Simulation summary

r²SCAN+D3(BJ) gives the point defect Be(Si) in tetragonal Hf₃Si₂ [P4/mbm, tetragonal] (1 in 12) a DOS near E_F (about ±0.4 eV) of 0.636 states/eV per atom.
DFT (LDA) gives tetragonal Ni₃Sc₂Y(110) [P4/mmm, tetragonal] (9.0 Å film) a calculated bandgap of 0.00 eV.
DFT (r2SCAN) gives tetragonal CdSe₄Sn₃(110) [P4/mmm, tetragonal] (11.8 Å film) an average nearest-neighbor distance of 2.721 Å, a film thickness (nucleus to nucleus) of 9.229 Å and a smallest interatomic separation of 2.651 Å.
DFT (r2SCAN) gives Mn substituting for Co in Sr2CoTeO6 [P21/c] (1 in 4) a ΔE_sub of -1.91 eV.
optB86b-vdW predicts that monoclinic Mo₃S₂Se₂Te₂ [Cm, monoclinic] (remark: doubtful: it includes the strain energy of another functional's geometry) has a formation energy from the elements of -0.63 eV per atom.
BEEF-vdW predicts that GaAlAsSb [Pmc21] (remark: doubtful: the gap is so narrow that the bands may be inverted) has a directional harmonic mean hole mass ⟨1/m_h*⟩⁻¹ of 0.104 m0.
DFT (LDA) predicts that the (010) surface of Ag2HgGeSe3Te [Cm] (4.2 Å film) (remark: doubtful: it includes the strain energy of another functional's geometry) has a specific surface energy of 0.46 J m⁻².
PBEsol+D3(BJ) predicts that the (100) surface of Sr2Ga3 [Fdd2] (15.6 Å film) (remark: doubtful: it includes the strain energy of another functional's geometry) has a specific surface energy of 1.05 J m⁻².
DFT (r2SCAN) gives In substituting for Zn (site 3 of 3) in MgCu4Zn3 [P4/mmm] (1 in 12) a ΔE_sub of 0.44 eV.
PET-OMAD-S (machine-learned potential) predicts that cubic IrMgRuTa [F4̄3m, cubic] has a shear modulus (VRH average) of 112.1 GPa, an isotropic Young's modulus in the Voigt–Reuss–Hill (VRH) scheme of 287.2 GPa, a c11 of 343.2 GPa, a c12 of 156.9 GPa, a c44 of 126.8 GPa and an isotropic Poisson ratio (VRH) of 0.281.
DFT (r2SCAN) predicts that the (010) surface of Pd3Cu2In [Cmmm] (12.3 Å film) has an average nearest-neighbor distance of 2.591 Å, a film thickness (nucleus to nucleus) of 10.65 Å and a smallest interatomic separation of 2.548 Å.
r²SCAN+rVV10 gives the point defect Co(Ru) in tetragonal PtRuTa₂ [I4/mmm, tetragonal] (1 in 8) a ΔE_sub of 0.79 eV.
MGGAC gives a (001) film of YAl (about 11 Å thick, with Ga for the outermost Al) a DOS near E_F (about ±0.2 eV) of 0.673 states/eV per atom.
r²SCAN+SOC gives a neutral Ir vacancy (site 2 of 3) in Y2Ir4GeSi3 [P-4m2] (30-atom cell, from the pure elements) an energy of formation of 2.50 eV.
DFT (LDA) predicts that trigonal Al₈Ca₃Y [P3m1, trigonal] has a DOS near E_F (about ±0.4 eV) of 0.540 states/eV per atom.
WC predicts that tetragonal BeCN₂(100) [I4̄m2, tetragonal] (5.9 Å film) has a VBM depth below vacuum of 6.08 eV.
DFT (r2SCAN) gives orthorhombic Au₄Ga₈Mn₃Re [Fmm2, orthorhombic] a net magnetization of 0.60 μB per atom.
BEEF-vdW gives monoclinic ordered Sn₀.₅Si₀.₅ [P2₁, monoclinic] a median of the optical transition energies of 2.124 eV.
r²SCAN+D3(BJ) predicts that rhombohedral Sb₄Te₃ [R3̄m, rhombohedral] has a calculated HOMO-LUMO energy gap ΔE_HL of 0.000 eV.
TM gives tetragonal FeNi₅W₂ [I4/mmm, tetragonal] a DOS near E_F (about ±0.4 eV) of 1.146 states/eV per atom.
hybrid DFT (HSE06) gives a (101) film of CuGa₂Te₄ (about 10 Å thick (on the ordered crystal's own axes), with S for the outermost Te) a calculated bandgap of 0.00 eV.
DFT (r2SCAN) predicts that hexagonal AsBiK₆ [P6̄m2, hexagonal] has a m_e* of 0.12 m0.
SevenNet-l3i5 (machine-learned potential) gives the point defect Zn(Ga) in tetragonal GaSi₂Y₂ [P4/mbm, tetragonal] (1 in 6) a ΔE_sub of 0.10 eV.
hybrid DFT (HSE06) gives the neutral point defect Clᵢ in cubic AlCl₆Cs₂Rb [Fm3̄m, cubic] (30-atom cell) a calculated largest spacing between adjacent energy levels near the Fermi level of 3.764 eV, a calculated HOMO-LUMO energy gap ΔE_HL of 2.015 eV, a total spin magnetic moment of the cell of 1 Bohr magnetons and a maximum local spin moment of 0.575 Bohr magnetons.